Q: What does AM05 give for InCuSr in C2/m (remark: doubtful: it includes the strain energy of another functional's geometry)?
A: The E_form is -0.22 eV atom⁻¹.